Computed values

According to r²SCAN, BiCoZr (F4̄3m) (uniaxially strained by +1.5% along [110]) has an E(ε) − E(0) of 2.156 meV/atom and a uniaxial stress (+ tensile, − compressive) of 2.396 GPa.

According to HSE03, a sheet of Si (remark: doubtful) has a work function of 4.65 eV.